DFT results

1. Na2RbH3 (space group Immm, #71): DFT (r2SCAN) electron density of states mass 1.5 m_e, effective density of conduction states at 300 K 4.5e+19 per cm³, distance to the next conduction band 1.73 eV, hole mass 2.0 m_e, hole density of states mass 2.7 m_e, effective density of valence states at 300 K 1.1e+20 per cm³
2. RbSb(AsO4)2 (space group R-3): DFT (r2SCAN) electron density of states mass 0.63 m_e, effective density of conduction states at 300 K 1.2e+19 per cm³, distance to the next conduction band 2.20 eV, hole mass 4.2 m_e, hole density of states mass 7.1 m_e, effective density of valence states at 300 K 4.8e+20 per cm³
3. V5CaO7 (space group P21/m, #11): r²SCAN+U electron density of states mass 5.1 m_e, effective density of conduction states at 300 K 2.9e+20 per cm³, distance to the next conduction band of its spin 0.00 eV, hole mass 13 m_e, hole density of states mass 15 m_e, effective density of valence states at 300 K 1.5e+21 per cm³
4. HfCr3GaSe8 (space group R3m, #160): DFT (r2SCAN) electron density of states mass 0.31 m_e, effective density of conduction states at 300 K 4.4e+18 per cm³, distance to the next conduction band of its spin 0.67 eV, hole mass 2.1 m_e, hole density of states mass 3.6 m_e, effective density of valence states at 300 K 1.7e+20 per cm³
5. RbMgAuTe2 (space group Cmme): r²SCAN+rVV10 electron density of states mass 0.77 m_e, effective density of conduction states at 300 K 1.7e+19 per cm³, distance to the next conduction band 0.23 eV, hole mass 1.1 m_e, hole density of states mass 1.7 m_e, effective density of valence states at 300 K 5.6e+19 per cm³
6. Mn8O13F3 (space group Pm, #6): r²SCAN+U electron density of states mass 3.2 m_e, effective density of conduction states at 300 K 1.5e+20 per cm³, distance to the next conduction band of its spin 0.06 eV, hole mass 2.3 m_e, hole density of states mass 3.9 m_e, effective density of valence states at 300 K 2e+20 per cm³
7. C16H10N4O2 (space group P-1): r²SCAN+rVV10 electron density of states mass 8.9 m_e, effective density of conduction states at 300 K 6.7e+20 per cm³, distance to the next conduction band 0.00 eV, hole mass 15 m_e, hole density of states mass 11 m_e, effective density of valence states at 300 K 9.3e+20 per cm³
8. C15H22AlNO (space group P-1, #2): r²SCAN+rVV10 electron density of states mass 3.2 m_e, effective density of conduction states at 300 K 1.4e+20 per cm³, distance to the next conduction band 0.37 eV, hole mass 8.9 m_e, hole density of states mass 8.2 m_e, effective density of valence states at 300 K 5.9e+20 per cm³
9. C15H9F3O2 (space group P21): r²SCAN+rVV10 electron density of states mass 18 m_e, effective density of conduction states at 300 K 1.9e+21 per cm³, distance to the next conduction band 0.00 eV, hole mass 18 m_e, hole density of states mass 16 m_e, effective density of valence states at 300 K 1.5e+21 per cm³
10. RbMoO6As (space group Fddd, #70): DFT (r2SCAN) electron density of states mass 1.7 m_e, effective density of conduction states at 300 K 5.5e+19 per cm³, distance to the next conduction band 0.37 eV, hole mass 11 m_e, hole density of states mass 6.5 m_e, effective density of valence states at 300 K 4.2e+20 per cm³
11. MoGa2CaO6 (space group C2/c, #15): r²SCAN+U electron density of states mass 9.5 m_e, effective density of conduction states at 300 K 7.3e+20 per cm³, distance to the next conduction band of its spin 1.01 eV, hole mass 5.1 m_e, hole density of states mass 7.0 m_e, effective density of valence states at 300 K 4.7e+20 per cm³
12. Ag2BaSiTe3Se (space group P1, #1): r²SCAN+rVV10 electron density of states mass 0.41 m_e, effective density of conduction states at 300 K 6.5e+18 per cm³, distance to the next conduction band 1.65 eV, hole mass 0.32 m_e, hole density of states mass 0.33 m_e, effective density of valence states at 300 K 4.8e+18 per cm³
13. ZnP4 (space group P41212): DFT (r2SCAN) electron density of states mass 2.9 m_e, effective density of conduction states at 300 K 1.2e+20 per cm³, distance to the next conduction band 0.00 eV, hole mass 1.0 m_e, hole density of states mass 4.0 m_e, effective density of valence states at 300 K 2e+20 per cm³
14. C14H6CrO6S (space group P-1, #2): r²SCAN+rVV10 electron density of states mass 8.9 m_e, effective density of conduction states at 300 K 6.7e+20 per cm³, distance to the next conduction band 0.06 eV, hole mass 14 m_e, hole density of states mass 7.2 m_e, effective density of valence states at 300 K 4.9e+20 per cm³
15. PdRbF4 (space group C2/c, #15): DFT (r2SCAN) electron density of states mass 2.3 m_e, effective density of conduction states at 300 K 8.9e+19 per cm³, distance to the next conduction band of its spin 0.00 eV, hole mass 2.5 m_e, hole density of states mass 3.4 m_e, effective density of valence states at 300 K 1.6e+20 per cm³
16. PdCs3Cl5 (space group P4/mbm, #127): r²SCAN+rVV10 electron density of states mass 18 m_e, effective density of conduction states at 300 K 2e+21 per cm³, distance to the next conduction band 0.00 eV, hole mass 12 m_e, hole density of states mass 16 m_e, effective density of valence states at 300 K 1.6e+21 per cm³